Simulation summary

rev-vdW-DF2 run on trigonal MoWS2Te2 (space group P3m1), point defect Mo_W (q = 0) (next to 6 Te), 36-atom host supercell finished: average outward breathing displacement of the defect's nearest neighbours = -0.008 Å, max. displacement of host atoms = 0.009 Å
DFT (PBE) run on rock-salt LaSe, point defect V_La (q = 0), 32-atom host supercell finished: average outward breathing displacement of the defect's nearest neighbours = -0.022 Å, max. displacement of host atoms = 0.022 Å
DFT (PBE) run on trigonal AlGa3N3As (space group P3m1), point defect Ga_As (q = 0), 32-atom host supercell finished: average outward breathing displacement of the defect's nearest neighbours = -0.021 Å, max. displacement of host atoms = 0.137 Å
DFT (r2SCAN) run on niggliite (SnPt), point defect V_Sn (q = 0), 32-atom host supercell finished: average outward breathing displacement of the defect's nearest neighbours = 0.056 Å, max. displacement of host atoms = 0.077 Å
DFT (PBE) run on hexagonal TaSiC2 (space group P6_3mc), point defect V_C (q = 0) (next to 1 Si and 3 Ta), 32-atom host supercell finished: average outward breathing displacement of the defect's nearest neighbours = -0.123 Å, max. displacement of host atoms = 0.184 Å
rVV10 run on trigonal W4S3Te5 (space group P3m1), point defect V_Te (q = 0) (site 3 of 5), 48-atom host supercell finished: average outward breathing displacement of the defect's nearest neighbours = -0.209 Å, max. displacement of host atoms = 0.255 Å
DFT (r2SCAN) run on NbRuCuAl (space group Pmmm), neutral Cu-on-Nb antisite, 32-atom cell finished: average outward breathing displacement of the defect's nearest neighbours = -0.031 Å, max. displacement of host atoms = 0.091 Å
r2SCAN+rVV10 run on monoclinic NiPS3 (space group C2/m), point defect S_Ni (q = 0), 30-atom host supercell finished: average outward breathing displacement of the defect's nearest neighbours = 0.195 Å, max. displacement of host atoms = 0.568 Å
DFT (PBEsol) run on monoclinic PdPt3Si4 (space group Pm), point defect V_Si (q = 0) (site 1 of 4), 32-atom host supercell finished: average outward breathing displacement of the defect's nearest neighbours = -0.010 Å, max. displacement of host atoms = 0.159 Å
DFT (PBEsol) run on orthorhombic AlGaMgO4 (space group Imma), point defect Al_Mg (q = 0), 28-atom host supercell finished: average outward breathing displacement of the defect's nearest neighbours = -0.126 Å, max. displacement of host atoms = 0.140 Å
r2SCAN+D3(BJ) run on orthorhombic W3NbSe8 (space group Pmm2), point defect V_Se (q = 0) (site 2 of 4), 24-atom host supercell finished: average outward breathing displacement of the defect's nearest neighbours = -0.190 Å, max. displacement of host atoms = 0.261 Å
DFT (PBEsol) run on monoclinic GeSi3O8 (space group C2/m), point defect V_Si (q = 0) (site 1 of 2), 36-atom host supercell finished: average outward breathing displacement of the defect's nearest neighbours = 0.108 Å, max. displacement of host atoms = 0.142 Å